formula  space group  system  method  remark  result
O8Pb3Si  R-3, rhombohedral  -  LAK  doubtful: it includes the strain energy of another functional's geometry  E_form -1.3 eV atom⁻¹
Yb6NbO12  R-3  on the lattice of Y6NbO12  MACE-MPA-0 (machine-learned potential)  without LO-TO splitting  maximum zone-center phonon frequency (no LO-TO splitting) 716 1/cm
CsH2I  Pmmn, orthorhombic  -  mBEEF  -  calculated minimum direct band gap 5.204 eV
intermetallic TaHfMoRh  P4mm, tetragonal  fixed TaNbMoRh cell  vdW-DF3-opt2  -  calculated band gap 0.0 eV
titanium copper germanide (TiCuGe)  P-62m, hexagonal  -  PET-MAD-S 1.6 (machine-learned potential)  without LO-TO splitting  maximum zone-center phonon frequency (no LO-TO splitting) 301 1/cm
CaAuZn3  I4mm  -  PET-OMAD-S (machine-learned potential)  -  C44 25.25 GPa; ν_VRH 0.384; vL (polycrystal) 3.438 km/s; polycrystalline transverse sound velocity 1.494 km/s; ΘD (elastic) 189.2 K
AlCd  P-6m2  1 + 1 superlattice  LDA  -  mean atomic volume 19 Å^3/atom
Y2Ir3Ga  R-3m  -  SCAN+rVV10  doubtful: it includes the strain energy of another functional's geometry  E_form -1.0 eV atom⁻¹
Zr2Pt2SnSi  R3m  -  PET-OMat-S (machine-learned potential)  -  C44 60.86 GPa; ν_VRH 0.305; vL (polycrystal) 4.854 km/s; polycrystalline transverse sound velocity 2.572 km/s; ΘD (elastic) 312.4 K
Li2AlRhO4  P2/m  -  r²SCAN  -  calculated band gap 2.0 eV
Ta2W  I4/mmm  -  EAM (force field)  -  mean atomic volume 17 Å^3/atom
lithium disulfide  P-1, triclinic  -  HSE06+BSE  -  binding energy of the lowest zero-momentum exciton 0.879 eV; energy of the first bright exciton 2.045 eV
intermetallic AlZrZn2  Amm2, orthorhombic  -  PET-OMAD-S (machine-learned potential)  -  E_form -0.2 eV atom⁻¹
BaHfIrAl  F-43m  -  BLYP  doubtful: it includes the strain energy of another functional's geometry  E_form 0.1 eV atom⁻¹
CHf2S  R-3m, rhombohedral  -  HSE  doubtful: it includes the strain energy of another functional's geometry  E_form -1.4 eV atom⁻¹
bismuth indium telluride (BiIn3Te6)  R3m, rhombohedral  -  optB88-vdW  -  calculated band gap 0.0 eV
vanadium tin platinum sulfide (V2SnPtS8)  P3m1, trigonal  -  r2SCAN+rVV10  -  lowest optical phonon frequency at Γ (imaginary shown as negative) -132.9 1/cm
scandium tin tantalum oxide (ScSn2TaO6)  Amm2, orthorhombic  -  PET-MAD-S 1.6+D3(BJ) (machine-learned potential)  -  lowest optical phonon frequency at Γ (imaginary shown as negative) 66.07 1/cm
intermetallic Ti2Cr  Cmcm, orthorhombic  -1.5% biaxial strain parallel to (001), zero out-of-plane strain  r²SCAN  without LO-TO splitting  maximum zone-center phonon frequency (no LO-TO splitting) 289 1/cm
antiperovskite OSnSr3  Pm-3m, cubic  (001) plane strained biaxially by +2.4%  HSE  -  strain energy 11.73 meV/atom
intermetallic CaLa2Ru  R-3m, rhombohedral  -  PET-OMat-S (machine-learned potential)  -  C44 7.44 GPa; ν_VRH 0.301; vL (polycrystal) 2.652 km/s; polycrystalline transverse sound velocity 1.415 km/s; ΘD (elastic) 142.7 K
intermetallic Ir7In  Fm-3m, cubic  -  LDA (VWN)  -  mean density of states in a window of roughly ±0.2 eV centred on EF 0.769 states/eV per atom
WCu2Ag  P4/mmm  -  r²SCAN  -  intrinsic resistivity at 300 K 12 micro-ohm cm
Au2BaSeSiTe3  P1, triclinic  -1.6% axial strain in the [100] direction  GGA-PBEsol  -  mean atomic volume 30 Å^3/atom
ZnInGaSe3Te  P1  -  LDA  -  conduction-band effective mass 0.11 mₑ
intermetallic MgHf2In3  P2/m, monoclinic  -  r²SCAN  -  mean density of states in a window of roughly ±0.4 eV centred on EF 0.358 states/eV per atom
magnesium cadmium sulfide (MgCdS2)  I-42d, tetragonal  -  LDA  -  E_form -1.1 eV atom⁻¹
cesium potassium aluminum chloride (Cs2KAlCl6)  Fm-3m, cubic  -  GGA-PBEsol  -  mean atomic volume 29 Å^3/atom
BaV2As2O11  R-3m  -  HSE  -  mean atomic volume 14 Å^3/atom
barium lanthanum copper selenide (BaLaCuSe3)  Cmcm, orthorhombic  -  GGA-PBEsol  -  mean atomic volume 27 Å^3/atom
intermetallic MnCo  Pmma, orthorhombic  at 4 GPa  LDA (VWN)  -  mean density of states in a window of roughly ±0.2 eV centred on EF 0.967 states/eV per atom; average Fermi velocity 2.844 10⁵ m/s
zirconium tin oxide (ZrSn2O6)  P-31m, trigonal  fixed ZrGe2O6 cell  r²SCAN  without LO-TO splitting  maximum zone-center phonon frequency (no LO-TO splitting) 902 1/cm